First-principles data

SevenNet-0 (machine-learned potential) gives PbSn3O8 in Cmmm a volume of 13.1 Å³ per atom.
PBEsol gives Sn4Ge3C in P-43m, #215 a volume of 24.9 Å³ per atom.